Simulation summary

Within SevenNet-l3i5 (machine-learned potential), Ta3Hf3C2N (P3) is found to have an elastic stiffness constant C44 of 78.92 GPa, a ν_H of 0.336, a polycrystalline longitudinal sound velocity of 4.613 km s⁻¹, a transverse sound velocity v_t of the polycrystalline aggregate of 2.294 km s⁻¹ and a Debye temperature (elastic) of 310.6 K.
Within WC, Hf2TiMoSi2 (P2_1/m) is found to have a magnetic moment per atom of 0.09 μ_B/atom.
Within MACE-MPA-0 (machine-learned potential), ordered PbHf0.5Ti0.5O3 (R3m) (remark: doubtful: the cell is unstable against strain in DFT) is found to have an elastic stiffness constant C11 of 151.4 GPa, an elastic stiffness constant C12 of 177.7 GPa, an elastic stiffness constant C13 of 64.28 GPa, an elastic stiffness constant C33 of 197.5 GPa and an elastic stiffness constant C44 of -190.5 GPa.
ScIn2P2As (P-6m2) (at 4.5 GPa) was studied in PBE+D3(BJ), where its unit-cell edge length a equals 4.350 Å, its cell length c equals 8.907 Å, its volumetric mass density equals 4.680 g/cm³, its average nearest-neighbor distance ⟨d_NN⟩ equals 2.512 Å, its d_min(P–first shell) equals 2.512 Å and its longest P bond length in the first coordination shell equals 2.731 Å.
Within hybrid DFT (HSE06), LaAlGa2O6 (R3) (on the lattice of InAlGa2O6) is found to have a theoretical bandgap of 5.31 eV.
Within DFT-PBEsol, Ti2InC MAX phase (+2.25% uniaxial strain along [11-20]) is found to have a V/N of 14.9 Å³/atom.
ordered WSe0.25Te1.75 (P3m1) was studied in PBE0@PBE, where its theoretical bandgap equals 1.66 eV.
ordered Mg0.875Zn0.125O (P2/m) (+3% biaxial strain in the (010) plane) was studied in MACE-MPA-0+D3(BJ) (machine-learned potential), where its E(ε) − E(0) equals 18.30 meV atom⁻¹ and its average in-plane normal stress (+ tensile, − compressive) equals 9.969 GPa.
Within PBE+D3(BJ), Mo3ReS5Se3 (P3m1) (+0.8% biaxial strain in the (0001) plane) is found to have a lattice strain perpendicular to the (0001) planes of -0.293 %.
Within DFT-PBEsol, Sc2ZnPb (P4/mmm) (+1.5% uniaxial strain along [100]) (remark: without LO-TO splitting) is found to have a highest optical phonon frequency at Γ of 226 cm^-1.
Within DFT-PBE, ScAgTe2 (R3m) is found to have a theoretical bandgap of 0.16 eV.
Within GFN1-xTB (tight binding), CuPt-ordered GaP0.5As0.5 (+3% uniaxial strain along [0001]) (remark: without LO-TO splitting) is found to have a highest optical phonon frequency at Γ of 287 cm^-1.
ZnS (P6_3/mmc) was studied in DFT (LDA), where its formation energy from the elements equals -0.77 eV per atom. When ZnS (phase not stated) is measured, the formation enthalpy is -206 kJ/mol, or -1.068 eV/atom (298 K).
Co2P (Pnma) (-1.5% uniaxial strain along [001]) was studied in DFT-PBEsol, where its unit-cell edge length a equals 5.455 Å, its cell parameter along the b axis equals 3.483 Å, its cell length c equals 6.434 Å, its volumetric mass density equals 8.089 g/cm³, its average nearest-neighbor distance ⟨d_NN⟩ equals 2.145 Å and its d_min(P–first shell) equals 2.110 Å. In the lab, Co2P (oP12, Pnma) shows a = 5.67 Å (on the paper's own axes). In the lab, unstrained Co2P (Pnma) shows a density of 7.55 g/cm³ (theoretical density).
ordered W0.25Mo0.75S1.75Se0.25 (P3m1) was studied in HSE06@PBE, where its theoretical direct band gap equals 1.738 eV.
Sr3ZrSn2O9 (Cmmm) (+2% biaxial strain in the (010) plane) was studied in DFT-PBEsol, where its longest Sr bond length in the first coordination shell equals 2.953 Å and its lattice strain perpendicular to the (010) planes equals -1.396 %.
Within MS2, NaGeI3 (R3m) (remark: doubtful: it includes the strain energy of another functional's geometry) is found to have a formation energy from the elements of -0.73 eV per atom.
Within SevenNet-l3i5 (machine-learned potential), YTaAg2Cu8 (R3m) (+2% biaxial strain in the (0001) plane) is found to have an E(ε) − E(0) of 6.459 meV atom⁻¹ and an average in-plane normal stress (+ tensile, − compressive) of 3.535 GPa.
Within DFT-PBE, PbAgOF (P4/nmm) (remark: doubtful) is found to have a m_h* (harmonic average over directions) of 1.407 m_0.
LaTiSc2O6 (P-3m1) was studied in DFT (r2SCAN), where its theoretical bandgap equals 0.00 eV.
Within SCAN, GaB3N2As2 (P3m1) (remark: doubtful: it includes the strain energy of another functional's geometry) is found to have a formation energy from the elements of 0.43 eV per atom.
rutile HfO2 (P4_2/mnm) (-3% uniaxial strain along [100], other dimensions held) was studied in DFT-PBEsol, where its average nearest-neighbor distance ⟨d_NN⟩ equals 2.047 Å, its d_min(O–first shell) equals 2.047 Å and its longest O bond length in the first coordination shell equals 2.065 Å.
Within DFT (r2SCAN), AlNbO4 (P-4m2) (remark: doubtful) is found to have a m_h* (harmonic average over directions) of 1.070 m_0.
Hf2TiVN4 (P2/m) was studied in DFT-PBE, where its V/N equals 10.6 Å³/atom.
An isolated sheet of CdI2 (+3% biaxial strain in its plane) was studied in DFT-PBEsol (remark: without LO-TO splitting), where its highest optical phonon frequency at Γ equals 136 cm^-1.
Within DFT-PBEsol, Au2In3Sn (R-3m) (R-3m order with 50% unlike pairs) is found to have a V/N of 23.6 Å³/atom.
PtCuAl4 (P4/mmm) was studied in MACE-MPA-0 (machine-learned potential), where its lowest q = 0 optical phonon frequency ν_opt (minus sign if imaginary) equals 50.40 cm^-1.
Within DFT-PBE, ordered In0.8Al0.2P0.6As0.4 (R3m) (-0.8% biaxial strain in the (0001) plane) is found to have an E(ε) − E(0) of 1.386 meV atom⁻¹ and an average in-plane normal stress (+ tensile, − compressive) of -1.045 GPa.
SnPbSi6 (R3m) was studied in DFT-PBE, where its G_VRH equals 41.24 GPa, its Young's modulus E in the Hill approximation equals 102.2 GPa, its elastic stiffness constant C11 equals 127.9 GPa, its elastic stiffness constant C12 equals 40.41 GPa, its elastic stiffness constant C13 equals 31.23 GPa and its elastic stiffness constant C33 equals 127.3 GPa.
ordered Hg0.25Cd0.75S (Pm) (at 4.5 GPa) was studied in DFT-PBE, where its effective mass of electrons equals 0.10 m_0.
Within DFT (r2SCAN), GeSc2Se2Te2 (I-4m2) (+1.6% biaxial strain in the (001) plane) is found to have a unit-cell edge length a of 5.762 Å, a cell length c of 11.54 Å, a volumetric mass density of 4.990 g/cm³, an average nearest-neighbor distance ⟨d_NN⟩ of 2.799 Å, a d_min(Te–first shell) of 2.839 Å and a longest Te bond length in the first coordination shell of 2.931 Å.
Within HSE03, a sheet of SnGeSb4Te8 (+2% uniaxial strain along a shortest lattice vector, other dimensions held) is found to have a theoretical bandgap of 0.64 eV.